We ran LAK on Bi₂GaZr₂Hf₄ (Amm2) (remark: doubtful: it includes the strain energy of another functional's geometry) and found that its energy relative to the composition-weighted average of Hf₆GaBi₂ and Zr₆GaBi₂ in their P6̄2m forms is -35.64 meV per atom.